{"compound": "vitreous GeS2", "system": "one HF molecule, most favorable site in one cell, center to nearest glass atom 2.86 Å before insertion, shortest contact after insertion 2.09 Å for H–S", "method": "r2SCAN on r2SCAN+rVV10 geometries", "remark": "not checked against measurements; a learned potential made the glass", "solution energy (relative to the free gas, negative if bound) [eV]": -0.36}
{"compound": "gas-phase protolysis Cu(hfac)(vtms) + CH3OH → Cu(CH3O)(vtms) + Hhfac", "system": "Hhfac: hexafluoroacetylacetone (enol), hfac: hexafluoroacetylacetonate, vtms: vinyltrimethylsilane, SiC5H12", "method": "collision-limit rate theory on ωB97M-V//ωB97X-D3(BJ)", "remark": "this method missed its lab check on rates; no saddle was found, and the real rate may be far lower", "base-10 logarithm of an upper limit to the limiting high-pressure rate constant k∞ in cm³ molecule⁻¹ s⁻¹ at 100 °C": -27.7, "base-10 logarithm of an upper limit to the limiting high-pressure rate constant k∞ in cm³ molecule⁻¹ s⁻¹ at 200 °C": -23.4, "base-10 logarithm of an upper limit to the limiting high-pressure rate constant k∞ in cm³ molecule⁻¹ s⁻¹ at 300 °C": -20.7, "base-10 logarithm of an upper limit to the limiting high-pressure rate constant k∞ in cm³ molecule⁻¹ s⁻¹ at 400 °C": -18.7}
{"compound": "silicon-doped InAlP2 (P-4m2) with [Si_Al] = 1.4×10²¹ cm⁻³ (12.5% of that sublattice)", "system": "periodically doped ordered alloy, neutral impurities, r2SCAN cell parameters from before doping, excluding SOC", "method": "HSE06 on r2SCAN geometries", "remark": "not checked against measurements", "number of delocalised electrons contributed per dopant": 1, "calculated host Eg without dopants [eV]": 2.266}
{"compound": "Sc-substituted GaAs (F-43m, 1.56% Sc occupancy on the Ga site, 3.4×10²⁰ cm⁻³)", "system": "neutral dopants arranged periodically, fixed undoped r2SCAN cell, without spin-orbit interaction", "method": "TASK on r2SCAN geometries", "remark": "not checked against measurements", "free-carrier-to-dopant ratio n_free/N_dop (carriers in host bands)": 0.00}
{"compound": "bare a-HfO2 surface", "system": "O atom (in C2H3O2; bonded to C, and to Hf of the surface) of reacted acetic acid (split into C2H3O2 (on Hf) and H (on O)), coverage 0.84 × 10¹⁴ cm⁻²", "method": "HSE06 ΔSCF on r2SCAN+rVV10 geometries", "remark": "its lab check passed, but had no case like this; one small patch, and a learned potential made the glass; other products may be lower", "O 1s core-level binding energy (CLBE, from the surface's pre-adsorption vacuum level, aligned to one measured peak) [eV]": 537.08, "O 1s core-level shift with respect to the substrate line [eV]": 1.46}
{"compound": "interstitial Cd in amorphous Si3N4", "system": "q = 0, average of the lowest-energy sites of the cells", "method": "DD-PBE0 on r2SCAN geometries", "remark": "not checked against measurements; a learned potential made the glass; the guest binds to a flaw of the glass in some cells", "solution energy relative to an isolated Cd atom [eV]": 0.39}
{"compound": "α-quartz SiO2", "space_group": "P3221", "system": "P on Si's site next to a vacancy of Si, net spin 1 μB at charge 0 and 0 μB at charge -1, in a metastable form at charge 0", "method": "DD-r2SCAN", "remark": "the carrier changes its orbital on the way; such barriers missed their lab check, and real ones can be far lower", "Marcus barrier height for hole trapping at the defect with charge -1 [eV]": 0.44}
{"compound": "Ge4SeS3", "space_group": "P-1", "system": "Rh on Ge's site, an ordered alloy, on the 2i site with 2 S + 1 Se neighbours at a mean 2.48 Å", "method": "DD-RSH-CAM", "remark": "a lower state may be missing; less sure for a partly filled d or f shell", "donor level (+/0) above Ev [eV]": 0.29, "donor level (+/0) below Ec [eV]": 1.29, "acceptor level (0/−) above Ev [eV]": 0.82, "acceptor level (0/−) below Ec [eV]": 0.75}